Simulation summary

## monoclinic zirconia, substitutional Ir on the Zr site (Ir_{Zr}), M_tot = 1 μ_B at q = -4, M_tot = 0 μ_B at q = -5
HISS + one-dimensional multiphonon theory with HSE06 coupling results
remark: it has rearranged away from the named sites; one charge is never the lowest (negative U); other routes probably dominate; the repulsion is overstated; such values missed their lab check badly, and real capture can be far faster
direct multiphonon-emission cross section for conduction-band electron capture at 300 K, q = -4: 5.2e-23 cm²

## reaction Zr(N(CH3)2)4(g) + 3 Al(CH3)3(g) → ZrAl3(s) + 4 CH3NCH2(g) + 5/2 C2H6(g) + 4 CH4(g)
rev-vdW-DF2 results
remark: this method missed its lab check, putting depositions too far uphill
E_elec(products) − E_elec(reactants): 0.32 eV
reaction Gibbs energy at 200 °C with all gaseous species at partial pressures of 1 bar: -2.98 eV
reaction Gibbs energy at 300 °C with all gaseous species at partial pressures of 1 bar: -3.64 eV
reaction Gibbs energy at 400 °C with all gaseous species at partial pressures of 1 bar: -4.28 eV